Simulation summary

Si-I, As interstitial, net magnetization 0 μB (q = +3), 1 μB (q = +2) by HISS (remark: the same atoms are lower as another defect; it has rearranged away from the named sites; one charge is never the lowest (negative U)) -> generalized coordinate change ΔQ, charge states +3/+2 6.64 amu^½ Å, maximum atomic displacement between charge states +3 and +2 0.79 Å
reaction FSO3H(g) → HOSFO(g) + O(g), parent molecule: fluorosulfonic acid by B2GP-PLYP-D3(BJ)//ωB97X-D3(BJ) (remark: not checked against measurements) -> bond dissociation energy at 0 K 4.22 eV
SiCl2 on amorphous HfO2 with 6.7 OH/nm², undissociated, 0.84 molecules/nm² by r2SCAN+rVV10 (remark: one small patch, and a learned potential made the glass; a bond of the surface opens) -> net Bader charge of the adsorbate 0.15 e, ΔE_vac on adsorption 1.16 eV
monoclinic ZrO2 (space group P21/c), F on O's site next to interstitial H, charge +1, spin 1/2, on the O site with 3 Zr at a mean 2.09 Å, about C1 symmetry, nucleus: Zr with 7 O at 2.07 to 2.31 Å, 3.31 Å from the atom with the most spin by r2SCAN on HSE06 geometries (remark: not checked against measurements; this charge is never the stable one) -> ⁹¹Zr quadrupole coupling constant CQ -21.4 MHz
HBr/β-Ga2O3(010) (clean surface), coverage 0.73 per nm², reacted: split into Br (on Ga) and H (on O), 1 Br-H bond opened by rev-vdW-DF2//r2SCAN+rVV10 (remark: not checked against measurements; the surface is metastable, as it has a lower form; other products may be lower) -> ΔE_ads, reactive, from the gas phase (exothermic < 0) -2.58 eV
product complex of the gas-phase abstraction Ni(tmeda)Cl2 + OH → Ni(CH3N(CH3)CH2CHN(CH3)CH3)Cl2 + H2O, doublet; tmeda: tetramethylethylenediamine by r2SCAN-D4//ωB97X-D3(BJ) (ωB97X-V for some structures) (remark: not checked against measurements; spin-contaminated) -> enthalpy change from the free reactants at 298 K -198.7 kJ mol⁻¹
electron-induced dipolar dissociation of gaseous CH4 into H⁻ and CH3⁺ by r2SCAN-D4//ωB97X-D3(BJ) (remark: not checked against measurements) -> thermodynamic energy threshold E_thr at 0 K 13.73 eV
zincblende Si0.5Ge0.5 (space group #216), H interstitial, ordered alloy, lowest-energy configuration for each charge state by HSE (remark: not checked against measurements) -> lowest principal elastic dipole moment at charge +1 and EF = Ev (positive sign: defect expands the lattice) 4.3 eV, intermediate principal component of the defect elastic dipole in charge state +1, Fermi energy at the valence-band maximum, positive for a defect that expands the host 4.3 eV, highest principal component of the elastic dipole tensor, P_max (charge state +1, Fermi level at the valence band maximum, positive for expansion of the host) 8.8 eV
InGaZnO4 (space group P2/m), Li on Zn's site next to Sn on In's site, Ga and Zn ordered in rows, charge 0, on the In site with 6 O at 2.17 to 2.23 Å, atom: Sn with 6 O at 2.05 to 2.14 Å, part of the defect by HSE06 ΔSCF on r2SCAN geometries (remark: such values missed their lab check, which had only other elements) -> Sn 3d core-level shift with respect to Sn_Ga in the +1 charge state -0.65 eV
substitutional nitrogen impurity (N_O) in amorphous In-Ga-Zn-O of composition In:Ga:Zn = 3:1:1, O site originally coordinated by Ga (1.87 Å) and three In (2.18, 2.25 and 2.30 Å) by HSE (remark: a learned potential made the glass; not checked against measurements, and a related check on crystals missed; one site in one model) -> reaction energy for filling the oxygen vacancy with ½N2 (charge state 0 → -1, Fermi level at the CBM, negative if favorable) 0.28 eV, reaction energy for filling the oxygen vacancy with ½N2 (charge state +2 → -1, Fermi level at the CBM, negative if favorable) 0.11 eV
P42/nmc-phase Hf0.5Zr0.5O2 whose cation sites are 9.38% Cd and whose O sites are 4.69% vacant, the vacancies compensating the dopant, zero pressure, one Zr15Hf14Cd3O61 SQS by r2SCAN+rVV10 (remark: not checked against measurements; the tetragonal cell is distorted, and is tetragonal only on average) -> min(apc, bpc, cpc) 5.099 Å, intermediate edge length of the pseudocubic cell 5.109 Å, longest cell edge in the pseudocubic setting 5.128 Å
β-Si3N4 (space group P63/m), B on Si's site next to interstitial H, charge -1, spin 1/2, about C1 symmetry, nucleus: Si with 4 N at 1.73 to 1.76 Å, 2.57 Å from the atom with the most spin by DD-PBE0 on HSE06 geometries (remark: this charge is never the stable one) -> site spin magnetisation (Voronoi-cell integration) -0.003 electrons